Simulation summary

formula & symmetry & system & theory & remark & result \\
\hline
cubic Ta (elemental tantalum) & Im-3m & unsupported Ø 0.63 nm nanowire with [110] axial orientation, made, 8 atoms per repeat, 300 K, current along the wire & DFT-r2SCAN & not checked against measurements; magnetic here, unlike the bulk, perhaps spuriously; functionals differ widely on its moments; its moments gain little, and may vanish with more k-points; very sensitive to the Fermi level & ballistic conductance Gb 2.13 G₀; ballistic conductance per unit cross-sectional area 0.533 ×10¹⁵ S/m²; ballistic conductance per unit area relative to bulk 0.313; conductivity normalised by its bulk value at the same constant τ 0.170; majority-spin fraction of the ballistic conductance 46 % \\
RhSi & P213 & free-standing 0.44 nm diameter [110] nanowire, 8 atoms per repeat, as Rh4Si4, 300 K, current along the wire & PBEsol + non-self-consistent spin-orbit coupling on rescaled r2SCAN geometries & not checked against measurements; partly reconstructed from the ideal cut & ballistic conductance Gb 1.43 G₀; ballistic conductance per unit cross-sectional area 0.715 ×10¹⁵ S/m²; ballistic conductance per unit area relative to bulk 7.22; conductivity normalised by its bulk value at the same constant τ 9.29 \\
Mo2N & I41/amd & free-standing 0.55 nm diameter [110] nanowire, 12 atoms per repeat, as Mo8N4, 300 K, current along the wire & PBEsol on rescaled r2SCAN geometries & not checked against measurements; partly reconstructed from the ideal cut; functionals differ widely on its moments; its moments gain little, and may vanish with more k-points & ballistic electrical conductance for a chemical potential shift of -0.2 eV 0.911 G₀; ballistic electrical conductance for a chemical potential shift of -0.1 eV 1.46 G₀; ballistic electrical conductance for a chemical potential shift of +0.1 eV 1.06 G₀; ballistic electrical conductance for a chemical potential shift of +0.2 eV 0.867 G₀ \\
cubic RhAl (rhodium aluminide) & Pm-3m & unsupported Ø 0.58 nm nanowire with [100] axial orientation, made, 6 atoms per repeat, as Al3Rh3, 300 K, current along the wire & DFT-r2SCAN & not checked against measurements & ballistic conductance Gb 3.05 G₀; ballistic conductance per unit cross-sectional area 0.889 ×10¹⁵ S/m²; ballistic conductance per unit area relative to bulk 1.90; conductivity normalised by its bulk value at the same constant τ 1.41 \\
PtAl & P213 & free-standing 0.95 nm diameter [110] nanowire, 34 atoms per repeat, as Al17Pt17, 300 K, current along the wire & RPBE on rescaled r2SCAN geometries & not checked against measurements; partly reconstructed from the ideal cut & ballistic electrical conductance for a chemical potential shift of -0.2 eV 2.50 G₀; ballistic electrical conductance for a chemical potential shift of -0.1 eV 2.22 G₀; ballistic electrical conductance for a chemical potential shift of +0.1 eV 2.26 G₀; ballistic electrical conductance for a chemical potential shift of +0.2 eV 2.03 G₀ \\
TaAs & I41md & free-standing 0.43 nm diameter [110] nanowire, 4 atoms per repeat, as Ta2As2, 300 K, current along the wire & DFT-r2SCAN & not checked against measurements; magnetic here, unlike the bulk, perhaps spuriously & ballistic conductance Gb 1.52 G₀; ballistic conductance per unit cross-sectional area 0.827 ×10¹⁵ S/m²; ballistic conductance per unit area relative to bulk 18.9; conductivity normalised by its bulk value at the same constant τ 34.9; majority-spin fraction of the ballistic conductance 66 % \\
NbSi2 & P6222 & free-standing 0.45 nm diameter [10-10] nanowire, 9 atoms per repeat, as Nb3Si6, 300 K, current along the wire & RPBE on rescaled r2SCAN geometries & not checked against measurements; partly reconstructed from the ideal cut & ballistic electrical conductance for a chemical potential shift of -0.2 eV 1.92 G₀; ballistic electrical conductance for a chemical potential shift of -0.1 eV 2.34 G₀; ballistic electrical conductance for a chemical potential shift of +0.1 eV 1.15 G₀; ballistic electrical conductance for a chemical potential shift of +0.2 eV 1.99 G₀ \\
PtSi & Pnma & free-standing 0.46 nm diameter [010] nanowire, 4 atoms per repeat, as Pt2Si2, 300 K, current along the wire & PBEsol on rescaled r2SCAN geometries & not checked against measurements; the relaxation wasn't fully converged; functionals differ widely on its moments; its moments gain little, and may vanish with more k-points; another spin state competes & ballistic electrical conductance for a chemical potential shift of -0.2 eV 3.10 G₀; ballistic electrical conductance for a chemical potential shift of -0.1 eV 3.89 G₀; ballistic electrical conductance for a chemical potential shift of +0.1 eV 4.94 G₀; ballistic electrical conductance for a chemical potential shift of +0.2 eV 4.04 G₀ \\
cubic W (wolfram) & Im-3m & unsupported Ø 0.94 nm nanowire with [111] axial orientation, made, 12 atoms per repeat, 300 K, current along the wire & RPBE on rescaled r2SCAN geometries & not checked against measurements & ballistic conductance Gb 10.4 G₀; ballistic conductance per unit cross-sectional area 1.14 ×10¹⁵ S/m²; ballistic conductance per unit area relative to bulk 1.32; conductivity normalised by its bulk value at the same constant τ 0.736 \\
cubic IrAl & Pm-3m & unsupported Ø 1.21 nm nanowire with [110] axial orientation, made, 36 atoms per repeat, as Al18Ir18, 300 K, current along the wire & RPBE on rescaled r2SCAN geometries & not checked against measurements; functionals differ widely on its moments & ballistic electrical conductance for a chemical potential shift of -0.2 eV 8.83 G₀; ballistic electrical conductance for a chemical potential shift of -0.1 eV 10.1 G₀; ballistic electrical conductance for a chemical potential shift of +0.1 eV 8.30 G₀; ballistic electrical conductance for a chemical potential shift of +0.2 eV 6.80 G₀ \\
cubic Ag (metallic silver) & Fm-3m & unsupported Ø 1.32 nm nanowire with [110] axial orientation, made, 23 atoms per repeat, 300 K, current along the wire & RPBE on rescaled r2SCAN geometries & not checked against measurements & ballistic conductance Gb 16.7 G₀; ballistic conductance per unit cross-sectional area 0.899 ×10¹⁵ S/m²; ballistic conductance per unit area relative to bulk 1.04; conductivity normalised by its bulk value at the same constant τ 0.964 \\
CoSi & P213 & free-standing 0.55 nm diameter [110] nanowire, 14 atoms per repeat, as Co7Si7, 300 K, current along the wire & PBEsol on rescaled r2SCAN geometries & not checked against measurements; partly reconstructed from the ideal cut; very sensitive to the Fermi level & ballistic conductance Gb 1.33 G₀; ballistic conductance per unit cross-sectional area 0.434 ×10¹⁵ S/m²; ballistic conductance per unit area relative to bulk 5.70; conductivity normalised by its bulk value at the same constant τ 6.76; majority-spin fraction of the ballistic conductance 44 % \\
hexagonal TaN (tantalum(III) nitride) & P-6m2 & unsupported Ø 0.61 nm nanowire with [2-1-10] axial orientation, made, 8 atoms per repeat, as Ta4N4, 300 K, current along the wire & PBEsol on rescaled r2SCAN geometries & not checked against measurements & ballistic electrical conductance for a chemical potential shift of -0.2 eV 2.27 G₀; ballistic electrical conductance for a chemical potential shift of -0.1 eV 3.63 G₀; ballistic electrical conductance for a chemical potential shift of +0.1 eV 2.95 G₀; ballistic electrical conductance for a chemical potential shift of +0.2 eV 2.32 G₀ \\
orthorhombic TiSi (titanium monosilicide) & Pnma & unsupported Ø 0.85 nm nanowire with [010] axial orientation, made, 14 atoms per repeat, as Ti7Si7, 300 K, current along the wire & PBEsol on rescaled r2SCAN geometries & not checked against measurements & ballistic conductance Gb 3.28 G₀; ballistic conductance per unit cross-sectional area 0.452 ×10¹⁵ S/m²; ballistic conductance per unit area relative to bulk 1.72; conductivity normalised by its bulk value at the same constant τ 0.994; majority-spin fraction of the ballistic conductance 59 % \\
MoSi2 & I4/mmm & free-standing 0.56 nm diameter [100] nanowire, 6 atoms per repeat, as Mo2Si4, 300 K, current along the wire & DFT-r2SCAN & not checked against measurements; partly reconstructed from the ideal cut; gapped, so only thermal carriers conduct and the value is very unsure & ballistic conductance Gb 0.606 G₀; ballistic conductance per unit cross-sectional area 0.187 ×10¹⁵ S/m²; ballistic conductance per unit area relative to bulk 1.73; conductivity normalised by its bulk value at the same constant τ 1.05 \\
orthorhombic NiSi (nickel monosilicide) & Pnma & unsupported Ø 0.77 nm nanowire with [100] axial orientation, made, 20 atoms per repeat, as Ni10Si10, 300 K, current along the wire & DFT-r2SCAN & not checked against measurements; partly reconstructed from the ideal cut & ballistic conductance Gb 2.40 G₀; ballistic conductance per unit cross-sectional area 0.401 ×10¹⁵ S/m²; ballistic conductance per unit area relative to bulk 0.619; conductivity normalised by its bulk value at the same constant τ 0.188 \\
tetragonal NbP (niobium monophosphide) & I4_1md & unsupported Ø 1.21 nm nanowire with [100] axial orientation, made, 24 atoms per repeat, as Nb12P12, 300 K, current along the wire & DFT-r2SCAN & not checked against measurements; magnetic here, unlike the bulk, perhaps spuriously & ballistic conductance Gb 5.94 G₀; ballistic conductance per unit cross-sectional area 0.399 ×10¹⁵ S/m²; ballistic conductance per unit area relative to bulk 6.61; conductivity normalised by its bulk value at the same constant τ 4.13; majority-spin fraction of the ballistic conductance 60 % \\
hexagonal WC (tungsten monocarbide) & P-6m2 & unsupported Ø 1.21 nm nanowire with [2-1-10] axial orientation, made, 32 atoms per repeat, as W16C16, 300 K, current along the wire & PBEsol + non-self-consistent spin-orbit coupling on rescaled r2SCAN geometries & not checked against measurements; functionals differ widely on its moments; its moments gain little, and may vanish with more k-points; run without spin, though it may be magnetic & ballistic electrical conductance for a chemical potential shift of -0.2 eV 6.24 G₀; ballistic electrical conductance for a chemical potential shift of -0.1 eV 6.32 G₀; ballistic electrical conductance for a chemical potential shift of +0.1 eV 7.66 G₀; ballistic electrical conductance for a chemical potential shift of +0.2 eV 7.54 G₀ \\
hexagonal Co (cobalt metal) & P6_3/mmc & unsupported Ø 0.58 nm nanowire with [0001] axial orientation, made, 10 atoms per repeat, 300 K, current along the wire & RPBE on rescaled PBEsol geometries & not checked against measurements; a lower magnetic state may have been missed & ballistic electrical conductance for a chemical potential shift of -0.2 eV 4.82 G₀; ballistic electrical conductance for a chemical potential shift of -0.1 eV 5.12 G₀; ballistic electrical conductance for a chemical potential shift of +0.1 eV 5.30 G₀; ballistic electrical conductance for a chemical potential shift of +0.2 eV 6.12 G₀ \\
Mo3Si & Pm-3n & free-standing 0.42 nm diameter [111] nanowire, 8 atoms per repeat, as Mo6Si2, 300 K, current along the wire & RPBE on rescaled r2SCAN geometries & not checked against measurements; partly reconstructed from the ideal cut; gapped, so only thermal carriers conduct and the value is very unsure & ballistic conductance Gb 0.0001 G₀; ballistic conductance per unit cross-sectional area 0.0001 ×10¹⁵ S/m²; ballistic conductance per unit area relative to bulk 0.0001; conductivity normalised by its bulk value at the same constant τ 0.000 \\
cubic Mo (molybdenum) & Im-3m & unsupported Ø 0.44 nm nanowire with [100] axial orientation, made, 3 atoms per repeat, 300 K, current along the wire & PBEsol on rescaled r2SCAN geometries & not checked against measurements; partly reconstructed from the ideal cut & ballistic conductance Gb 1.66 G₀; ballistic conductance per unit cross-sectional area 0.878 ×10¹⁵ S/m²; ballistic conductance per unit area relative to bulk 0.669; conductivity normalised by its bulk value at the same constant τ 0.238; majority-spin fraction of the ballistic conductance 48 % \\
cubic Cu (copper) & Fm-3m & unsupported Ø 1.15 nm nanowire with [110] axial orientation, made, 23 atoms per repeat, 300 K, current along the wire & PBEsol on rescaled r2SCAN geometries & not checked against measurements & ballistic electrical conductance for a chemical potential shift of -0.2 eV 15.7 G₀; ballistic electrical conductance for a chemical potential shift of -0.1 eV 14.5 G₀; ballistic electrical conductance for a chemical potential shift of +0.1 eV 16.2 G₀; ballistic electrical conductance for a chemical potential shift of +0.2 eV 15.4 G₀ \\
cubic RuSi (ruthenium monosilicide) & Pm-3m & unsupported Ø 0.48 nm nanowire with [110] axial orientation, made, 6 atoms per repeat, as Ru3Si3, 300 K, current along the wire & RPBE on rescaled r2SCAN geometries & not checked against measurements & ballistic electrical conductance for a chemical potential shift of -0.2 eV 2.90 G₀; ballistic electrical conductance for a chemical potential shift of -0.1 eV 1.46 G₀; ballistic electrical conductance for a chemical potential shift of +0.1 eV 1.15 G₀; ballistic electrical conductance for a chemical potential shift of +0.2 eV 1.29 G₀ \\
cubic Ir (iridium) & Fm-3m & unsupported Ø 1.24 nm nanowire with [110] axial orientation, made, 23 atoms per repeat, 300 K, current along the wire & PBEsol + non-self-consistent spin-orbit coupling on rescaled r2SCAN geometries & not checked against measurements; functionals differ widely on its moments; its moments gain little, and may vanish with more k-points & ballistic electrical conductance for a chemical potential shift of -0.2 eV 20.6 G₀; ballistic electrical conductance for a chemical potential shift of -0.1 eV 21.9 G₀; ballistic electrical conductance for a chemical potential shift of +0.1 eV 21.0 G₀; ballistic electrical conductance for a chemical potential shift of +0.2 eV 22.2 G₀ \\
cubic CoAl (cobalt monoaluminide) & Pm-3m & unsupported Ø 0.45 nm nanowire with [100] axial orientation, made, 4 atoms per repeat, as Al2Co2, 300 K, current along the wire & r2SCAN on rescaled PBEsol geometries & not checked against measurements & ballistic conductance Gb 2.43 G₀; ballistic conductance per unit cross-sectional area 1.18 ×10¹⁵ S/m²; ballistic conductance per unit area relative to bulk 2.84; conductivity normalised by its bulk value at the same constant τ 4.29; majority-spin fraction of the ballistic conductance 82 % \\
orthorhombic IrSi (iridium monosilicide) & Pnma & unsupported Ø 0.42 nm nanowire with [001] axial orientation, made, 6 atoms per repeat, as Ir3Si3, 300 K, current along the wire & RPBE on rescaled r2SCAN geometries & not checked against measurements; partly reconstructed from the ideal cut & ballistic electrical conductance for a chemical potential shift of -0.2 eV 0.570 G₀; ballistic electrical conductance for a chemical potential shift of -0.1 eV 0.409 G₀; ballistic electrical conductance for a chemical potential shift of +0.1 eV 0.407 G₀; ballistic electrical conductance for a chemical potential shift of +0.2 eV 0.641 G₀ \\
TaP & I41md & free-standing 0.41 nm diameter [110] nanowire, 4 atoms per repeat, as Ta2P2, 300 K, current along the wire & PBEsol on rescaled r2SCAN geometries & not checked against measurements & ballistic conductance Gb 2.03 G₀; ballistic conductance per unit cross-sectional area 1.19 ×10¹⁵ S/m²; ballistic conductance per unit area relative to bulk 21.9; conductivity normalised by its bulk value at the same constant τ 26.8; ballistic conductance fraction max(G↑, G↓)/(G↑ + G↓) 50 % \\
Rh & Fm-3m & free-standing 0.64 nm diameter [100] nanowire, 9 atoms per repeat, 300 K, current along the wire & RPBE on rescaled r2SCAN geometries & not checked against measurements; functionals differ widely on its moments & ballistic electrical conductance for a chemical potential shift of -0.2 eV 5.00 G₀; ballistic electrical conductance for a chemical potential shift of -0.1 eV 4.04 G₀; ballistic electrical conductance for a chemical potential shift of +0.1 eV 4.29 G₀; ballistic electrical conductance for a chemical potential shift of +0.2 eV 4.69 G₀ \\
tetragonal CuAl2 (copper dialuminide) & I4/mcm & unsupported Ø 0.8 nm nanowire with [100] axial orientation, made, 21 atoms per repeat, as Al14Cu7, 300 K, current along the wire & RPBE on rescaled r2SCAN geometries & not checked against measurements & ballistic electrical conductance for a chemical potential shift of -0.2 eV 4.01 G₀; ballistic electrical conductance for a chemical potential shift of -0.1 eV 4.08 G₀; ballistic electrical conductance for a chemical potential shift of +0.1 eV 5.79 G₀; ballistic electrical conductance for a chemical potential shift of +0.2 eV 4.93 G₀ \\
cubic Au (gold) & Fm-3m & unsupported Ø 0.47 nm nanowire with [100] axial orientation, made, 4 atoms per repeat, 300 K, current along the wire & PBEsol on rescaled r2SCAN geometries & not checked against measurements & ballistic electrical conductance for a chemical potential shift of -0.2 eV 2.94 G₀; ballistic electrical conductance for a chemical potential shift of -0.1 eV 3.00 G₀; ballistic electrical conductance for a chemical potential shift of +0.1 eV 3.00 G₀; ballistic electrical conductance for a chemical potential shift of +0.2 eV 3.07 G₀ \\
Pd2Si & P-62m & free-standing 0.96 nm diameter [0001] nanowire, 18 atoms per repeat, as Pd12Si6, 300 K, current along the wire & DFT-r2SCAN & not checked against measurements & ballistic conductance Gb 6.44 G₀; ballistic conductance per unit cross-sectional area 0.686 ×10¹⁵ S/m²; ballistic conductance per unit area relative to bulk 1.46; conductivity normalised by its bulk value at the same constant τ 1.17 \\
orthorhombic TiSi2 (titanium disilicide) & Fddd & unsupported Ø 0.44 nm nanowire with [010] axial orientation, made, with a the shortest axis and c the longest, 9 atoms per repeat, as Ti3Si6, 300 K, current along the wire & DFT-r2SCAN & not checked against measurements; partly reconstructed from the ideal cut; magnetic here, unlike the bulk, perhaps spuriously & ballistic electrical conductance for a chemical potential shift of -0.2 eV 0.0003 G₀; ballistic electrical conductance for a chemical potential shift of -0.1 eV 0.000 G₀; ballistic electrical conductance for a chemical potential shift of +0.1 eV 0.000 G₀; ballistic electrical conductance for a chemical potential shift of +0.2 eV 0.0006 G₀ \\